According to r2SCAN+U, Mn1 O7 P2 (space group P2_1) has a distance to the next valence band of its spin of 0.00 eV.
According to DFT (r2SCAN), Ag2 Co1 S6 Ti2 (space group C2/m) has a distance to the next valence band of its spin of 0.26 eV.
According to r2SCAN+U, B2 Fe1 In1 O6 (space group R-3) has a distance to the next valence band of its spin of 0.22 eV.
According to r2SCAN+rVV10, K4 Pu3 S8 Sb1 (space group R-3m) has a distance to the next valence band of its spin of 0.00 eV and a distance to the valence top of the other spin of 0.98 eV.
At the r2SCAN+U level, Fe1 Mg5 O6 (space group C2/m) shows a distance to the next valence band of its spin of 0.97 eV.
According to r2SCAN+rVV10, BaCe2Si2S8 (space group Cc) has a distance to the next valence band of its spin of 0.00 eV and a distance to the valence top of the other spin of 1.20 eV.
At the r2SCAN+U+rVV10 level, Fe1 I4 Zn1 (space group I-4) shows a distance to the next valence band of its spin of 0.05 eV.
At the DFT (r2SCAN) level, NiScIO6 (space group P-31c) shows a distance to the next valence band of its spin of 0.20 eV.
According to r2SCAN+U, Fe1 O8 Sb1 Sr4 (space group Cmmm) has a distance to the next valence band of its spin of 0.37 eV.
At the DFT (r2SCAN) level, Cd1 Cu1 O4 Pd1 (space group Imma) shows a distance to the next valence band of its spin of 0.00 eV.
At the r2SCAN+U level, B2 Li4 Mn1 O6 (space group Pnnm) shows a distance to the next valence band of its spin of 0.53 eV.
According to DFT (r2SCAN), Al1 Gd1 H6 (space group R-3m) has a distance to the next valence band of its spin of 0.00 eV.
At the DFT (r2SCAN) level, As2 Bi3 O10 (space group P-1) shows a distance to the next valence band of its spin of 0.10 eV.
At the r2SCAN+U level, Fe1 La1 O6 W1 (space group Pc) shows a distance to the next valence band of its spin of 0.00 eV.
At the r2SCAN+rVV10 level, La2 Pa1 Rb2 Se6 (space group C2/m) shows a distance to the next valence band of its spin of 1.78 eV and a distance to the valence top of the other spin of 1.81 eV.
At the DFT (r2SCAN) level, Cm2S3 (space group Pnma) shows a distance to the next valence band of its spin of 0.17 eV.
According to r2SCAN+U, Cd1 Cr2 Nd1 O8 (space group I-4m2) has a distance to the next valence band of its spin of 1.97 eV.
At the r2SCAN+U level, Mn1 O5 Te2 (space group Pbcn) shows a distance to the next valence band of its spin of 0.17 eV.
At the DFT (r2SCAN) level, NaCuMgF6 (space group P312) shows a distance to the next valence band of its spin of 0.00 eV.
According to r2SCAN+U, Mo1 Na1 O8 P2 (space group P2_12_12_1) has a distance to the next valence band of its spin of 0.00 eV.
According to DFT (r2SCAN), Cr5 Fr1 S8 (space group C2/m) has a distance to the next valence band of its spin of 0.07 eV.
At the r2SCAN+U+rVV10 level, Na2Mn2(C2O4)(SO3)2·2H2O (space group C2/c) shows a distance to the next valence band of its spin of 0.00 eV.
At the DFT (r2SCAN) level, O7 Pa2 Pu1 (space group R-3m) shows a distance to the next valence band of its spin of 0.24 eV.
At the r2SCAN+U level, Ba2 Ni1 O6 Te1 (space group R-3m) shows a distance to the next valence band of its spin of 0.06 eV.
At the r2SCAN+U+rVV10 level, Cl9 Cs3 Na1 V2 (space group C2/m) shows a distance to the next valence band of its spin of 0.42 eV.
According to DFT (r2SCAN), Gd1 Li4 O6 Os1 (space group C2) has a distance to the next valence band of its spin of 0.00 eV.
According to r2SCAN+U, ludwigite-type MgFe2O2(BO3) has a distance to the next valence band of its spin of 0.00 eV.
According to DFT (r2SCAN), O6 Ra2 Sb1 Yb1 (space group Fm-3m) has a distance to the next valence band of its spin of 0.04 eV.
According to DFT (r2SCAN), As2 Br1 Gd5 O10 (space group C2/m) has a distance to the next valence band of its spin of 0.00 eV.
According to DFT (r2SCAN), Hg1 K1 O8 Ru2 (space group P-1) has a distance to the next valence band of its spin of 0.16 eV.
According to DFT (r2SCAN), Cu1 Ge2 Nd2 O8 (space group Cm) has a distance to the next valence band of its spin of 0.19 eV.
According to DFT (r2SCAN), Rb2CeCu3F12 (space group Cm) has a distance to the next valence band of its spin of 0.09 eV and a distance to the valence top of the other spin of 0.06 eV.